DFT results

r2SCAN+rVV10 gives monoclinic TaI₃Br (C2/m) a net magnetic moment of 0.00 μB/atom.
r2SCAN gives orthorhombic NbRuB (Pmma) a net magnetic moment of 0.00 μB/atom.
r2SCAN+U gives cubic BaSrNiPoO₆ (F4̄3m) a net magnetic moment of 0.00 μB/atom.
r2SCAN gives orthorhombic LaNiIn₄ (Cmcm) a net magnetic moment of 0.00 μB/atom.
r2SCAN+rVV10 predicts that orthorhombic CsPtAs₃ (Cmcm) has a net magnetic moment of 0.00 μB/atom.
r2SCAN gives Rh2Al2Si (P-3m1) a net magnetic moment of 0.00 μB/atom.
r2SCAN+rVV10 gives orthorhombic Li₂MnSe₂ (Pmma) a net magnetic moment of 0.00 μB/atom.
HSEsol gives monoclinic LiAl₂Te₃I (Cm) a net magnetic moment of 0.00 μB/atom.
PBE gives monoclinic K₂TiS₃ (C2/m) a net magnetic moment of 0.00 μB/atom.
PBE gives orthorhombic CsTmCdTe₃ (Cmcm) (remark: 4f moments left out) a net magnetic moment of 0.00 μB/atom.
r2SCAN predicts that orthorhombic KCo₄S₄ (Cmmm) has a net magnetic moment of 0.56 μB/atom.
r2SCAN predicts that CaInAlP2 (P63mc) has a net magnetic moment of 0.00 μB/atom.